amorphous-phase AlOF, ligand transfer F* + SiCl2(CH3)2 → Cl* + SiFCl(CH3)2, which hands Cl to a top Al atom (originally bonded to 4 F and 2 O), 1.39 nm² cell | r2SCAN+rVV10 (remark: one site of one small amorphous model; the starting site has a lower form) | interatomic Cl-Al distance in the activated complex (bond made by the reaction) 2.78 angstrom | interatomic Si-F distance in the activated complex (bond made by the reaction) 1.94 angstrom | interatomic Si-Cl distance in the activated complex (bond cleaved by the reaction) 2.44 angstrom | F-Al interatomic distance at the saddle point, shorter of two bonds the reaction breaks 1.89 angstrom | r‡(F-Al), longer of two cleaved bonds 3.58 angstrom | lower bound on ν‡, the imaginary frequency at the saddle point 103 cm⁻¹
α-AlF3(01-12) at its fivefold site, ligand transfer F* + SiCl2(CH3)2 → Cl* + SiFCl(CH3)2, which hands Cl to a top Al atom (originally bonded to 5 F), 1.92 nm² cell | r2SCAN+rVV10 | interatomic Cl-Al distance in the activated complex (bond made by the reaction) 2.84 angstrom | interatomic Si-F distance in the activated complex (bond made by the reaction) 2.41 angstrom | interatomic Si-Cl distance in the activated complex (bond cleaved by the reaction) 2.14 angstrom | lower bound on ν‡, the imaginary frequency at the saddle point 56 cm⁻¹